Within r2SCAN+U+rVV10, CrReOF5·4H2O (space group No. 4) is found to have a formation enthalpy of -1.66 eV/atom. Hf2Zr (space group No. 191) (non-spin-polarized) was studied in r2SCAN meta-GGA, where its formation enthalpy equals 0.07 eV/atom. Within DFT (PBEsol), MnCoCuGe2 (space group No. 51) is found to have a formation enthalpy of -0.17 eV/atom. V2OF5 (space group No. 1) was studied in HSE06 hybrid DFT, where its formation enthalpy equals -3.19 eV/atom. Within r2SCAN meta-GGA, GaAl3N4 (space group Pm) is found to have a formation enthalpy of -1.38 eV/atom. Within r2SCAN meta-GGA, HfZr3 (space group P6/mmm) is found to have a formation enthalpy of -0.02 eV/atom. Sr2MnSn2O8 (space group No. 12) was studied in r2SCAN+U, where its formation enthalpy equals -2.40 eV/atom. Li2TlBi (space group Fm-3m) was studied in r2SCAN meta-GGA, where its formation enthalpy equals -0.42 eV/atom. RaMo2TeO9 (space group P21) was studied in r2SCAN meta-GGA, where its formation enthalpy equals -2.15 eV/atom. Rb2Te2 (space group Pbam) was studied in r2SCAN+rVV10, where its formation enthalpy equals -1.03 eV/atom. Mg5ZnO6 (space group No. 12) was studied in r2SCAN meta-GGA, where its formation enthalpy equals -2.73 eV/atom. Cu3NbO4 (space group I-42m) was studied in r2SCAN meta-GGA, where its formation enthalpy equals -1.36 eV/atom. Within r2SCAN meta-GGA, TbMoB4 (space group No. 55) is found to have a formation enthalpy of -0.69 eV/atom. Li2Sc(HPO4)(PO4) (space group No. 4) was studied in r2SCAN meta-GGA, where its formation enthalpy equals -2.66 eV/atom. MgAl10O16 (space group R3m) was studied in r2SCAN+rVV10, where its formation enthalpy equals -3.32 eV/atom. KNbS2 (space group P63/mmc) was studied in r2SCAN meta-GGA, where its formation enthalpy equals -1.39 eV/atom. Within r2SCAN meta-GGA, Sr5B4SeO14 (space group No. 128) is found to have a formation enthalpy of -2.67 eV/atom. Within r2SCAN meta-GGA, CaRh5As3 (space group No. 63) is found to have a formation enthalpy of -0.62 eV/atom. Ti8N5 (space group No. 115) was studied in r2SCAN meta-GGA, where its formation enthalpy equals -1.58 eV/atom. Within r2SCAN meta-GGA, Y4NiGe8 (space group No. 25) is found to have a formation enthalpy of -0.69 eV/atom. Sc4AsTe3 (space group No. 139) was studied in r2SCAN+rVV10, where its formation enthalpy equals -1.38 eV/atom. Fe2O2(TeO3) (space group No. 14) was studied in r2SCAN+U, where its formation enthalpy equals -1.50 eV/atom. Within r2SCAN+U, V2F7 (space group No. 15) is found to have a formation enthalpy of -3.07 eV/atom. YTi2O5 (space group No. 31) was studied in r2SCAN+U, where its formation enthalpy equals -3.44 eV/atom. ZnSnAsP (space group No. 24) was studied in r2SCAN+rVV10, where its formation enthalpy equals -0.25 eV/atom. Within r2SCAN meta-GGA, Pu3Al (space group No. 221) is found to have a formation enthalpy of -0.32 eV/atom. Within r2SCAN meta-GGA, AlTi4Se4S4 (space group No. 216) is found to have a formation enthalpy of -1.41 eV/atom. Li5PS (space group No. 123) was studied in r2SCAN meta-GGA, where its formation enthalpy equals -1.05 eV/atom. Within r2SCAN meta-GGA, TiV3 (space group No. 129) is found to have a formation enthalpy of 0.01 eV/atom. Mn2Ir3Al (space group No. 65) was studied in r2SCAN meta-GGA, where its formation enthalpy equals -0.64 eV/atom. Within r2SCAN meta-GGA, Fe5Al3B2 (space group No. 127) is found to have a formation enthalpy of -0.16 eV/atom. TiTaAlC (space group No. 186) was studied in r2SCAN meta-GGA, where its formation enthalpy equals -0.73 eV/atom.